non-crystalline InGaZnO₄ formed by cooling at 270 kelvin per picosecond, O atom (neighbours Ga at 1.80 Å (which has 4 O), Zn at 1.93 Å (5 O), In at 2.10 Å (6 O)), no defects, quench #2, broadening = 1 eV, energy calibrated to expt. ZnO peak by LAK with a full core hole on r²SCAN geometries (remark: not checked against measurements; a learned potential made the glass) → peak cross-section of the O K-edge absorption (1st of 2 peaks) 1.02 Mb, peak cross-section of the O K-edge absorption (2nd of 2 peaks) 0.50 Mb